Computed values

[rVV10] Pt₃S₄Se₂ (space group P3̄m1), under biaxial strain of +1.5% in the (0001) plane: atomic volume = 20 Å3/atom
[DFT-PBEsol] C₄TaTiV₂ (space group C2/m): density = 8.183 g/cm^3, mean nearest-neighbour (NN) spacing = 2.086 Å, lattice parameter a = 9.955 Å, unit-cell parameter b = 3.010 Å, cell parameter along the c axis = 5.210 Å, lattice parameter β (conventional cell) = 100.1 deg
[DFT (LDA)] Pb5ZnS5Se (space group P2) (remark: doubtful): effective mass of electrons = 0.27 mₑ
[DFT (LDA)] N₇Sc₅Y₂ (space group R3̄m), under biaxial strain of +2% in the (0001) plane: calculated Eg = 0.0 eV
[DFT-PBEsol] HfZrTiGeO8 (space group I-4), -0.75% uniaxial strain along [001]: atomic volume = 10 Å3/atom
[MACE-MPA-0 (machine-learned potential)] Al₃NSb₂ (space group P3m1), under biaxial strain of -1.2% in the (0001) plane (remark: doubtful: it relaxed to a cell whose proportions differ from the given one's by over 8%): strain energy Es = 0.357 meV atom⁻¹, mean in-plane stress (negative in compression) = -0.175 GPa
[DFT (LDA)] BeBrCl (space group Ima2), +2% uniaxial strain along [001], other dimensions held: effective mass of electrons = 0.32 mₑ
[DFT-PBE] Co5Zn8 (space group I-43m): density = 8.156 g/cm^3, mean nearest-neighbour (NN) spacing = 2.504 Å, lattice parameter a = 8.732 Å, average first-shell bond length around the Co site = 2.627 Å
[PBE+D3(BJ)] AgBiSeTe (space group R3m): density = 8.296 g/cm^3, mean nearest-neighbour (NN) spacing = 2.907 Å, lattice parameter a = 4.261 Å, cell parameter along the c axis = 19.99 Å, mean bond length between the Bi site and its 6 nearest neighbours = 3.047 Å
[optB86b-vdW] CdN₂Si (space group P6̄m2): density of electronic states g(E) within roughly 0.2 eV on either side of the Fermi level = 0.510 states/eV per atom, average electron speed at the Fermi level = 3.745 10⁵ m/s
[GW (G0W0@PBE)] Li2S (space group Fm-3m), on the lattice of Li2Se: calculated Eg = 5.1 eV
[DFT-PBE] BrCaSb (space group Fmmm): density of electronic states g(E) within roughly 0.2 eV on either side of the Fermi level = 0.261 states/eV per atom